Calculated properties

According to r²SCAN, Ce₂Sc₂Si₂C (I4/mmm, No. 139) has a perceptual lightness L* of 71, an a* coordinate in CIELAB color space of 1, a b* of -1 and a chroma (C*ab) of 2.
At the r²SCAN level, Th₂CoAu (P2₁/m, No. 11) shows a cobalt electric field gradient (Vzz) of 2.85 ×10²¹ V/m², an EFG asymmetry (Co) of 0.90, a Co NQCC (absolute value) of 29.0 MHz and a maximum cobalt nuclear quadrupole resonance (NQR) frequency of 5.67 MHz.